TaNiO4 (I4_1md) (temperature: 300) was studied in Boltzmann equation in the hybrid HSE06, where its average phonon linewidth as a percentage of frequency at 300 K from a BTE calculation at the HSE06 level equals 1.54 %.